Computed values

Within r2SCAN, Ag4Se in I4/m, No. 87 is found to have a Bader volume averaged over Ag sites of 17.5 Å³ and a Bader volume averaged over Se sites of 21.6 Å³. Within r2SCAN, Y3CaSe4 in Cmmm, No. 65 is found to have a Bader volume averaged over Ca sites of 13.4 Å³, a Bader volume averaged over Y sites of 16.3 Å³ and a Bader volume averaged over Se sites of 32.9 Å³. Within r2SCAN+U+rVV10, C2H6NiO6 in P2_1/c, No. 14 is found to have a Bader volume averaged over Ni sites of 8.9 Å³, a Bader volume averaged over H sites of 2.9 Å³, a Bader volume averaged over C sites of 6.2 Å³ and a Bader volume averaged over O sites of 15.7 Å³. Bi2RuO6 in P42/mnm was studied in r2SCAN, where its Bader volume averaged over Bi sites equals 16.3 Å³, its Bader volume averaged over Ru sites equals 10.2 Å³ and its Bader volume averaged over O sites equals 13.6 Å³. HfAgTmS4 in Imma, No. 74 was studied in r2SCAN, where its Bader volume averaged over Ag sites equals 22.7 Å³, its Bader volume averaged over Tm sites equals 14.3 Å³, its Bader volume averaged over Hf sites equals 12.4 Å³ and its Bader volume averaged over S sites equals 27.9 Å³. TiCoB in Pnma was studied in r2SCAN, where its Bader volume averaged over Ti sites equals 8.8 Å³, its Bader volume averaged over Co sites equals 11.7 Å³ and its Bader volume averaged over B sites equals 10.1 Å³. Cs2SnP2Se6 in P21/c was studied in r2SCAN+rVV10, where its Bader volume averaged over Cs sites equals 39.4 Å³, its Bader volume averaged over Sn sites equals 29.3 Å³, its Bader volume averaged over P sites equals 14.6 Å³ and its Bader volume averaged over Se sites equals 36.9 Å³. Within r2SCAN, LaScCu3 in Cmcm is found to have a Bader volume averaged over La sites of 21.9 Å³, a Bader volume averaged over Sc sites of 13.0 Å³ and a Bader volume averaged over Cu sites of 20.7 Å³. Within r2SCAN, Ta3Nb3Ir2 in R32 is found to have a Bader volume averaged over Ta sites of 15.2 Å³, a Bader volume averaged over Nb sites of 14.5 Å³ and a Bader volume averaged over Ir sites of 23.5 Å³. C12H16O7 in P-1 was studied in r2SCAN+rVV10, where its Bader volume averaged over C sites equals 7.2 Å³, its Bader volume averaged over H sites equals 6.5 Å³ and its Bader volume averaged over O sites equals 15.2 Å³. Ni2MnS6 in C2/m was studied in r2SCAN+rVV10, where its Bader volume averaged over Ni sites equals 8.9 Å³, its Bader volume averaged over Mn sites equals 8.8 Å³ and its Bader volume averaged over S sites equals 22.0 Å³. NiZr6N3 in P21/m was studied in r2SCAN, where its Bader volume averaged over Ni sites equals 22.6 Å³, its Bader volume averaged over Zr sites equals 15.8 Å³ and its Bader volume averaged over N sites equals 12.4 Å³. BaCoCm2S5 in I4/mcm was studied in r2SCAN, where its Bader volume averaged over Ba sites equals 25.6 Å³, its Bader volume averaged over Co sites equals 12.4 Å³, its ⟨V_Bader⟩(Cm) equals 18.8 Å³ and its Bader volume averaged over S sites equals 25.7 Å³. BaPt3P3 in Pm-3n was studied in r2SCAN, where its Bader volume averaged over Ba sites equals 26.1 Å³, its Bader volume averaged over Pt sites equals 22.7 Å³ and its Bader volume averaged over P sites equals 16.7 Å³. Within r2SCAN, SnAl4Au3Ca2 in P-4m2, No. 115 is found to have a Bader volume averaged over Ca sites of 14.6 Å³, a Bader volume averaged over Au sites of 35.9 Å³, a Bader volume averaged over Al sites of 10.5 Å³ and a Bader volume averaged over Sn sites of 29.8 Å³. NbCrGe in P-62m was studied in r2SCAN, where its Bader volume averaged over Nb sites equals 15.7 Å³, its Bader volume averaged over Cr sites equals 12.2 Å³ and its Bader volume averaged over Ge sites equals 18.7 Å³. Within r2SCAN+U+rVV10, Na3Tl3CoBr8 in R-3m is found to have a Bader volume averaged over Na sites of 9.6 Å³, a Bader volume averaged over Tl sites of 32.3 Å³, a Bader volume averaged over Co sites of 12.1 Å³ and a Bader volume averaged over Br sites of 38.4 Å³. Sc6Ge2Se3S in C2/m, No. 12 was studied in r2SCAN, where its Bader volume averaged over Sc sites equals 11.3 Å³, its Bader volume averaged over Ge sites equals 29.9 Å³, its Bader volume averaged over Se sites equals 29.6 Å³ and its Bader volume averaged over S sites equals 26.2 Å³. Y3CeTl3Se8 in R-3m, No. 166 was studied in r2SCAN+rVV10, where its Bader volume averaged over Tl sites equals 31.6 Å³, its Bader volume averaged over Ce sites equals 19.4 Å³, its Bader volume averaged over Y sites equals 15.3 Å³ and its Bader volume averaged over Se sites equals 36.0 Å³. Fe6TmGe6 in Immm, No. 71 was studied in r2SCAN, where its Bader volume averaged over Tm sites equals 14.1 Å³, its Bader volume averaged over Fe sites equals 11.7 Å³ and its Bader volume averaged over Ge sites equals 16.6 Å³. CaIn2Bi2 in Cmcm was studied in r2SCAN+rVV10, where its Bader volume averaged over Ca sites equals 15.4 Å³, its Bader volume averaged over In sites equals 27.2 Å³ and its Bader volume averaged over Bi sites equals 37.5 Å³. Within r2SCAN, Ga4Au4Y3 in Immm, No. 71 is found to have a Bader volume averaged over Y sites of 15.6 Å³, a Bader volume averaged over Au sites of 26.4 Å³ and a Bader volume averaged over Ga sites of 17.7 Å³. Within r2SCAN+rVV10, BiInMg3 in P-1, No. 2 is found to have a Bader volume averaged over Mg sites of 9.5 Å³, a Bader volume averaged over In sites of 43.0 Å³ and a Bader volume averaged over Bi sites of 48.7 Å³. Cu10YSr in Pmmm, No. 47 was studied in r2SCAN, where its Bader volume averaged over Sr sites equals 17.4 Å³, its Bader volume averaged over Y sites equals 15.2 Å³ and its Bader volume averaged over Cu sites equals 14.8 Å³.